K3GdF6 (space group P2_1/c)
functional: r2SCAN+rVV10
atomization energy per atom: 4.79 eV atom⁻¹